Q: What does HSE06 hybrid DFT give for an N vacancy near the SiO2/polar-GaN interfaces (5.9 Å deep in GaN from interface 2, the N-polar (000-1) face of GaN in contact with SiO2, 4-fold Ga coordinated) (remark: one site in one model)?
A: The nearest Ga–Ga spacing across the vacancy for q = +1 is 3.12 angstrom.